Simulation summary

* ScNbGe in P4/nmm, tetragonal: r2SCAN mass per unit volume 6.13 g/cm^3, density of states at the Fermi energy 0.46 per eV per atom
* UFe2P2 in I4/mmm, no spin: r2SCAN mass per unit volume 10.34 g/cm^3, atomization energy per atom 4.96 eV atom⁻¹, density of states at the Fermi energy 0.909 per eV per atom
* V5IrBe2 in P-4m2: r2SCAN mass per unit volume 7.99 g/cm^3, atomization energy per atom 5.04 eV atom⁻¹, density of states at the Fermi energy 0.88 per eV per atom
* LaPdAuIn2 in P4/nmm: PBE mass per unit volume 9.22 g/cm^3, ΔE vs. competing phases 60 meV per atom, atomization energy per atom 3.74 eV atom⁻¹, density of states at the Fermi energy 0.78 per eV per atom
* LuPa2Sc2Pt5 in P2_1/m, monoclinic: r2SCAN mass per unit volume 13.72 g/cm^3, ΔE vs. competing phases -1 meV per atom, atomization energy per atom 6.58 eV atom⁻¹, density of states at the Fermi energy 0.84 per eV per atom
* vanadium monoxide in Pm-3m, cubic: r2SCAN mass per unit volume 5.62 g/cm^3, atomization energy per atom 5.95 eV atom⁻¹, density of states at the Fermi energy 0.49 per eV per atom [measured: VO (Fm-3m): density 5.758 g/cm³, cohesive energy 1195 kJ/mol (heats of formation)]
* LaMnNiGe2 in I-4m2: r2SCAN mass per unit volume 7.18 g/cm^3, ΔE vs. competing phases 18 meV per atom, atomization energy per atom 4.58 eV atom⁻¹, density of states at the Fermi energy 0.36 per eV per atom
* LiAg2TaTe4 in I222, orthorhombic: r2SCAN+rVV10 mass per unit volume 6.54 g/cm^3, atomization energy per atom 3.65 eV atom⁻¹
* Heusler ScPd2Al: r2SCAN mass per unit volume 7.41 g/cm^3, ΔE vs. competing phases -34 meV per atom, density of states at the Fermi energy 0.46 per eV per atom
* TiPN3 in C2/c, monoclinic: r2SCAN mass per unit volume 4.08 g/cm^3, ΔE vs. competing phases -17 meV per atom, atomization energy per atom 5.51 eV atom⁻¹
* pyrite-type nickel diarsenide in Pa-3, cubic: PBE mass per unit volume 7.12 g/cm^3, ΔE vs. competing phases 14 meV per atom, atomization energy per atom 3.81 eV atom⁻¹, density of states at the Fermi energy 0.28 per eV per atom [measured: density 7.24 g/cm³ (pyrite, 298 K)]
* Ni8MnS8 in Fm-3m, cubic: r2SCAN mass per unit volume 5.04 g/cm^3, atomization energy per atom 4.28 eV atom⁻¹, density of states at the Fermi energy 0.73 per eV per atom
* TiReB in Cmcm: PBE mass per unit volume 11.46 g/cm^3, atomization energy per atom 7.16 eV atom⁻¹, density of states at the Fermi energy 0.32 per eV per atom
* Cr2O3F in Cmcm, orthorhombic: r2SCAN+U mass per unit volume 4.73 g/cm^3, ΔE vs. competing phases 29 meV per atom, density of states at the Fermi energy 0.29 per eV per atom
* EuZr(BO3)2 in P2_1/m, monoclinic: r2SCAN mass per unit volume 5.28 g/cm^3, ΔE vs. competing phases 39 meV per atom, atomization energy per atom 6.83 eV atom⁻¹
* Hg3BeTe2Cl4 in P3m1, trigonal: r2SCAN+rVV10 mass per unit volume 5.56 g/cm^3, ΔE vs. competing phases 27 meV per atom, atomization energy per atom 2.51 eV atom⁻¹
* NaY2C in P6_3/mmc, hexagonal: r2SCAN mass per unit volume 3.32 g/cm^3, ΔE vs. competing phases 73 meV per atom, atomization energy per atom 4.47 eV atom⁻¹, density of states at the Fermi energy 0.52 per eV per atom
* YMn6AlO9 in Cm, monoclinic: r2SCAN+U mass per unit volume 4.47 g/cm^3, ΔE vs. competing phases 42 meV per atom
* GdZr4C4N in P4/nmm, tetragonal: r2SCAN mass per unit volume 7.18 g/cm^3, ΔE vs. competing phases 34 meV per atom, atomization energy per atom 7.33 eV atom⁻¹, density of states at the Fermi energy 0.12 per eV per atom
* Mg5Au5Sn7 in P3m1, trigonal: r2SCAN mass per unit volume 7.93 g/cm^3, ΔE vs. competing phases 27 meV per atom, atomization energy per atom 3.24 eV atom⁻¹, density of states at the Fermi energy 0.31 per eV per atom
* Mn2OS in P-4m2, tetragonal: PBE mass per unit volume 4.21 g/cm^3, ΔE vs. competing phases 2 meV per atom, atomization energy per atom 4.51 eV atom⁻¹
* hydrogen peroxide in P4_12_12, tetragonal: r2SCAN+rVV10 mass per unit volume 1.94 g/cm^3, ΔE vs. competing phases 257 meV per atom, atomization energy per atom 3.15 eV atom⁻¹ [measured: density 1.6434 g/cm³ (solid, 268.7 K), cohesive energy 2.9044 eV per atom (tetragonal, 0 K)]
* NbV3O6 in R-3, rhombohedral: r2SCAN+U mass per unit volume 5.24 g/cm^3, ΔE vs. competing phases 7 meV per atom
* PbFCl-type CaBrF in P4/nmm: PBE mass per unit volume 3.34 g/cm^3, ΔE vs. competing phases 1 meV per atom, atomization energy per atom 4.48 eV atom⁻¹